First-principles data

Formula  Space group  System  Method  Remark  Result
orthorhombic zirconium titanium nickel arsenide ZrTi2Ni3As  Pmmn  -  r2SCAN  -  mass per unit volume 7.36 g/cc; energy relative to competing phases 59 meV atom⁻¹; cohesive energy per atom 5.23 eV atom⁻¹; electronic density of states at the Fermi level N(E_F) 0.51 per eV per atom
orthorhombic chromium gallium silicide Cr2Ga3Si  Cmce  -  r2SCAN  -  magnetic moment per atom 0.1 μ_B/atom
hexagonal Ge3N4W  P63/mmc  -  r2SCAN  -  enthalpy of formation -0.2 eV atom⁻¹
monoclinic barium manganese fluoride Ba2MnF7  C2/c  -  r2SCAN+U  -  mass per unit volume 4.96 g/cc; energy relative to competing phases 11 meV atom⁻¹
cubic antiperovskite InMn3N  -  -  r2SCAN  -  rigidity modulus 63 GPa; Young's modulus 156 GPa
tetragonal Nb2NiPd9 intermetallic  I4/mmm  -  PBEsol  -  bulk modulus K 217 GPa
hexagonal CoFeGaO7Sc2  P63mc  element: Fe  PBEsol+U+V (U and V by linear response)  -  highest PBEsol+U+V on-site magnetic moment 3.74 μB
orthorhombic calcium lanthanum germanide Ca2La3Ge5  Cmcm  -  r2SCAN  -  V/N 26 Å³/atom
tetragonal copper beryllium oxide CuBe4O5  P-4m2  -  r2SCAN+U  -  magnetic moment per atom 0.0 μ_B/atom
MgAl10O16  R3m  -  diffusion Monte Carlo on cohesion (with LDA's fixed nodes)  -  diffusion Monte Carlo cohesive energy 6.34 eV atom⁻¹
AlPS4  P-42c  -  r2SCAN+rVV10  -  magnetic moment per atom 0.0 μ_B/atom
rhombohedral BaGe2N5Nb  R3m  -  r2SCAN  -  mass per unit volume 6.07 g/cc; energy relative to competing phases 35 meV atom⁻¹; cohesive energy per atom 5.14 eV atom⁻¹
trigonal B14O3ScY9  P3m1  -  r2SCAN  -  bulk modulus K 166 GPa
SiTe2Se2  P1  -  r2SCAN+rVV10  -  mass per unit volume 4.87 g/cc; energy relative to competing phases 236 meV atom⁻¹; cohesive energy per atom 3.11 eV atom⁻¹
monoclinic copper zinc oxide CuZnO2  C2/m  -  r2SCAN+U  -  bulk modulus K 156 GPa
Mn4Rh3Pt  I4/mmm  -  r2SCAN+rVV10  -  V/N 14 Å³/atom
monoclinic strontium calcium iron arsenide SrCa2Fe6As6  C2/m  -  r2SCAN  -  rigidity modulus 27 GPa; Young's modulus 70 GPa
Fe2MoO6  Cmc21  -  r2SCAN+U  -  bulk modulus K 63 GPa
monoclinic gallium vanadium oxide GaV3O8  Cm  -  r2SCAN+U  the magnetic order is undecided  maximum local moment m_max 0.86 μB; saturation magnetisation μ_0M_s 0.17 T; energy change from FM to the most stable non-FM ordering 1 meV per magnetic atom
monoclinic YMgCo2 intermetallic  P2/m  -  r2SCAN  -  enthalpy of formation -0.1 eV atom⁻¹
monoclinic AgBHf2O6  Pc  -  r2SCAN  -  mass per unit volume 8.07 g/cc; energy relative to competing phases 131 meV atom⁻¹; cohesive energy per atom 6.71 eV atom⁻¹
tetragonal gadolinium oxide Gd4O5  I4cm  -  r2SCAN  the magnetic order is undecided  maximum local moment m_max 6.96 μB; saturation magnetisation μ_0M_s 1.62 T; energy change from FM to the most stable non-FM ordering -2 meV per magnetic atom
cubic radium thorium molybdenum oxide Ra2ThMoO6  Fm-3m  -  HSE06  -  calculated electronic band gap 1.2 eV
monoclinic vanadium zinc carbide VZnC  C2/m  -  r2SCAN  -  V/N 11 Å³/atom